Task: estimate the DFT (LDA) result for neutral antisite Pb on the Se sublattice (site 2 of 2) in Pb₇Se₄Te₃ in Immm, no. 71 (28 atoms per supercell, pure elements as reference) (remark: doubtful: it includes the strain energy of another functional's geometry).
Answer: ΔEf 2.3 eV

Task: estimate the DFT-r2SCAN result for the (001) face of Ca₂Ni in Cmcm, no. 63 (6.0 Å thick layer).
Answer: γ_surf 0.6 J m-2

Q: What does DFT-r2SCAN give for a neutral Zr-site vacancy (site 1 of 5) in HfZr₅NbN₇ in R3m, no. 160 (42-site supercell)?
A: The mean outward NN displacement Δr around the defect is 0.070 angstrom and the largest displacement of a host atom is 0.193 angstrom.

Q: What does DFT-PBEsol give for the (100) surface of MgZr2In in I4/mmm (8.7 Å film)?
A: The electronic density of states near the Fermi level (within about 0.2 eV) is 1.066 states/eV per atom.

Task: estimate the DFT (LDA) result for a neutral Pb-on-Se antisite (site 4 of 4) in MgPb2Se3 in P-3m1 (48-atom cell) (remark: doubtful: the moment doesn't fit the electron count, so bands are partly filled on this k-mesh).
Answer: total spin magnetic moment of the cell 0.906 μB and maximum atom-resolved spin moment 0.314 μB

Task: estimate the HSEsol+SOC result for the (110) surface of Pb6S5Te in P2/m (3.7 Å film).
Answer: calculated electronic band gap 0.8 eV

Task: estimate the BEEF-vdW result for Sr₂ZnSeO₆ in Fm3̄m, no. 225.
Answer: VRH Poisson's ratio 0.267, longitudinal sound velocity vl (polycrystalline) 6.099 km/s, S-wave velocity of the polycrystalline material 3.441 km/s and θD from the mean sound velocity 494.6 K

Q: What does DFT-HSE06 give for Hf₂Ti₂N in Cmmm, no. 65 (remark: doubtful: it includes the strain energy of another functional's geometry)?
A: The mixing enthalpy with respect to Cmmm Ti₄N and Cmmm Hf₄N is 22.87 meV per atom.

Q: What does r²SCAN+rVV10 give for a Fe dopant on a Mn site in MnNi₃ in P6₃/mmc, no. 194 (1 of 6 replaced)?
A: The electronic density of states near the Fermi level (within about 0.4 eV) is 0.665 states/eV per atom, the spin polarisation in the vicinity of the Fermi level is -45.97 %, the total spin magnetic moment of the cell is 33.41 μB and the maximum atom-resolved spin moment is 3.609 μB.

Q: What does SevenNet-l3i5 (machine-learned potential) give for Pd₂PtGe₂ in Cmc2₁, no. 36?
A: The volume is 16 A^3/atom.

Task: estimate the DFT-r2SCAN result for the (100) face of ScAlGe in Cmcm, no. 63 (3.9 Å thick layer).
Answer: E_vac − EF 3.8 eV

Q: What does HISS give for the (010) surface of Nb2W2Mo in Fmm2 (4.5 Å film)?
A: The calculated electronic band gap is 0.0 eV.

Q: What does DFT-r2SCAN give for a neutral Zr-site vacancy (site 2 of 5) in ordered Zr₃In₀.₇₅Ga₀.₂₅ in P4/mmm, no. 123 (32-site supercell)?
A: The electronic density of states near the Fermi level (within about 0.4 eV) is 0.893 states/eV per atom.

Q: What does DFT-r2SCAN give for Pb₄SSe₂Te in R3m, no. 160?
A: The calculated largest gap near EF is 0.774 eV and the calculated HOMO-LUMO energy gap ΔEHL is 0.774 eV.

Q: What does DFT-r2SCAN give for the (101) surface of In2AsSb in P4/nmm (8.5 Å film)?
A: The E_vac − EF is 4.1 eV.

Q: What does DFT-PBEsol give for the (010) surface of Ca3YHf2As6 in C2/m (5.9 Å film)?
A: The E_vac − EF is 4.4 eV.